Calculated properties

Formula, Space group, Case, Method, Remark, Result
HgGeS, No. 156, "(11-20) surface plane, d_slab = 7.1 Å", r²SCAN, -, surface energy 0.22 J/m^2
CoNi3, No. 44, "(100) surface plane, d_slab = 3.7 Å", GGA-PBEsol, -, surface energy 2.77 J/m^2
CaZn3In, No. 42, -, BEEF-vdW, -, DOS within ~0.4 eV of E_F 0.441 states/eV per atom
V2Sn3S10, No. 12, "2D sheet, layer count 2", HSE06+D3(BJ), "doubtful: the cells may be in different spin or electronic states, so their differences needn't come from the stated change", calculated band-gap energy 0.46 eV
Ge13Si, R3, "neutral Ge vacancy (site 2 of 5), 42-atom cell, Si-rich", r2SCAN+SOC, doubtful: it includes the strain energy of another functional's geometry, energy of formation 2.94 eV
D019 WIr3, -, -, r²SCAN, -, formation energy per atom -0.36 eV per atom
Ti3AuAl2, No. 65, "(100) surface plane, d_slab = 7.8 Å", SCAN+rVV10, -, work function Φ 4.17 eV
SnSeTe, Pnma, "(110) surface, 7.8 Å film", vdW-DF3-opt2, -, work function Φ 4.93 eV
TiRh2Sn, No. 71, -, HSE, -, calculated band-gap energy 0.00 eV
K2TlInAu4I8, No. 16, -, mBJ, -, average electron effective mass 2.28 m0
AgSn2Bi, No. 63, "(001) surface plane, d_slab = 4.3 Å", GGA-PBEsol, -, average nearest-neighbor distance ⟨d_NN⟩ 2.982 Å; film thickness measured between the outermost atomic centers 3.053 Å; smallest interatomic separation 2.954 Å
Sc2InAlN4, No. 65, "Al(In)^0, 48-site supercell", HSE, -, calculated widest gap in the density of states around E_F 2.046 eV; calculated E_gap (HOMO-LUMO) 2.046 eV
Sr2InSn, Fm-3m, "(110) surface, 11.3 Å film", PET-OMat-S (machine-learned potential), -, surface energy 0.40 J/m^2
CaSnCd2O4, Pmm2, -, r²SCAN, -, reciprocal of the direction-averaged inverse hole effective mass 1.431 m0
Pb2SeTe, P4/nmm, "neutral Pb-on-Se antisite, 32-atom cell", GGA-PBEsol, doubtful, cell spin magnetic moment 0.359 Bohr magnetons; maximum spin magnetic moment on a single atom 0.072 Bohr magnetons
Sr3Mg3Sn2O, P1, -, vdW-DF-cx, doubtful: it includes the strain energy of another functional's geometry, energy relative to the composition-weighted average of Sr6Sn2O and Mg6Sn2O in their P-3m1 forms -30.55 meV per atom